[r2SCAN meta-GGA] chalcopyrite CuBSe2 in I-42d, Ir substituting for Cu, 1 in 8: unit cell dimension a = 5.355 Å, unit cell dimension c = 9.469 Å, average distance from the dopant site to its 4 nearest neighbors = 2.385 Å, atomic volume change ΔΩ/Ω0 = 0.425 %